Simulation summary

When a Si atom (in SiH3; bonded to 3 H, and to O of the surface) of reacted SiH3Cl (split into SiH3 (on O) and Cl (on Hf)) on amorphous HfO₂ surface with OH at an areal density of 6.7 nm⁻² (coverage 0.84 per nm²) is calculated with r2SCAN ΔSCF on r2SCAN+rVV10 geometries (remark: its lab check passed, but had no case like this; one small patch, and a learned potential made the glass; other products may be lower), the Si 2p3/2 BE (vs. E_vac of the adsorbate-free surface, one-point calibration to experiment) is 105.84 eV.